Crystal; Symmetry; Theory; Crystal density [g/cm^3]; Average nearest-neighbour interatomic distance [Å]; Length of lattice vector a [Å]; Unit-cell edge length b [Å]; Cell parameter along the c axis [Å]
Li2AgTaSeS3; P1; PBEsol; 3.894; 2.325; 7.665; 7.758; 7.785